crystal & system & theory & remark & initial-state contribution to the Ga 1s binding energy shift from the average over Ga atoms in the defect-free film [eV] & initial-state contribution to the Ga 1s binding energy shift, referenced to the same atom with no defect present [eV] \\
\hline
amorphous Ga₂O₃ (a-Ga₂O₃) & Ga atom (bonded to 5 O; 3.73 Å from the defect) at interstitial H (charge +1; as a hydroxyl; nearest metals Ga at 2.4 Å, Ga at 2.5 Å, Ga at 2.7 Å, Ga at 3.0 Å and Ga at 3.5 Å) & r²SCAN & not checked against measurements; a learned potential made the glass; includes a lasting rearrangement of the glass; without the cell's charged background, about 0.2 eV higher per unit of positive charge; with the core hole its sign may differ & 0.06 & -0.03 \\